Calculated properties

Within DFT (PBE), AlVZn₂ (#123) is found to have a lattice constant a of 3.809 angstrom, a unit-cell edge length c of 3.895 angstrom, a D_calc of 6.132 g/cm3, an average nearest-neighbour interatomic distance of 2.693 angstrom, a smallest first-neighbour distance of vanadium of 2.693 angstrom and a longest V–neighbour distance in the first coordination sphere of 2.724 angstrom.
Cu₂O₄Zn (#88) was studied in DFT (PBEsol), where its lattice constant a equals 5.946 angstrom, its unit-cell edge length c equals 8.060 angstrom, its D_calc equals 5.977 g/cm3, its average nearest-neighbour interatomic distance equals 1.868 angstrom, its smallest first-neighbour distance of copper equals 1.851 angstrom and its longest Cu–neighbour distance in the first coordination sphere equals 1.854 angstrom.